gamma TiAl, +2% strain along [110], no Poisson relaxation by DFT (LDA) -> theoretical band gap 0.00 eV [lab value: unstrained TiAl (phase not stated): band gap = 0 eV (metallic, no gap)]